Simulation summary

rhombohedral ordered Zr0.5Ti0.5N (space group R-3m) | r²SCAN+rVV10 | magnetic moment per atom: 0.00 μ_B/atom
rhombohedral Cs2Rb2Se (space group R-3m) | DFT-r2SCAN (remark: the magnetic order is undecided) | magnetic moment per atom: 0.04 μ_B/atom
monoclinic CuB6Se2 (space group C2/c) | DFT-r2SCAN | magnetic moment per atom: 0.00 μ_B/atom
orthorhombic TlBaAlTa2Si2O12 (space group P212121) | DFT-r2SCAN | magnetic moment per atom: 0.00 μ_B/atom